First-principles data

| formula | space group | case | method | remark | result |
|---|---|---|---|---|---|
| wurtzite InN | P63mc | vacancy on N's site, charge +1, no free-carrier scattering, 1e20 defects/cm³, averaged over directions | PBEsol (partly with r²SCAN force constants) + T-matrix and Boltzmann transport | the same calculation in r2SCAN missed its lab check on dopants that give free carriers; the defect's scattering is probably a little low; the host's gap nearly or wholly closes in this functional; a lower structure may have been missed; this charge state may not be the stable one | lattice contribution to thermal conductivity at 300 K including boundary scattering with L_b = 20 nm 8.86 W/(m·K); lattice contribution to thermal conductivity at 300 K including boundary scattering with L_b = 100 nm 16.4 W/(m·K); lattice contribution to thermal conductivity at 300 K including boundary scattering with L_b = 1000 nm 24.7 W/(m·K) |
| bilayer of GaSe-type Ga2SSe (Se-Ga-Ga-S from the bottom) on HfS2 in AbC CaaC stacking | - | sites lettered from the bottom, anions in capitals, strained to a common lattice | HSE06-D3(BJ) on r²SCAN+rVV10 geometries | not checked against measurements; sensitive to the layer spacing, which this method didn't relax | energy relative to AbC AbbA stacking 105.23 meV per unit cell |
| CoSi | P2_13 | substrate-free layer, 1.1 nm thick, parallel to the (100) plane, 20 atomic layers, both faces Co/Si-terminated and cut 0.87 Å above the next Co/Si layer, with 5.2 Cl atoms/nm² adsorbed in an ordered layer on the top face, 300 K, current along the more conductive in-plane <100> axis | r²SCAN | not checked against measurements; magnetic here, unlike the bulk, perhaps spuriously; functionals differ widely on its moments | width-normalized ballistic conductance at ΔE_F = -0.2 eV 3.53 G₀/nm; width-normalized ballistic conductance at ΔE_F = -0.1 eV 3.16 G₀/nm; width-normalized ballistic conductance at ΔE_F = +0.1 eV 3.18 G₀/nm; width-normalized ballistic conductance at ΔE_F = +0.2 eV 3.11 G₀/nm |
| RhCl3···SiHCl3 precursor complex on the gas-phase silylation pathway to Rh(SiCl3)Cl2 + HCl | - | singlet | ωB97M-V//ωB97X-D3(BJ) | not checked against measurements; a ground state's spin is unsure | H − H(separated reactants) at 298 K -55.2 kJ/mol |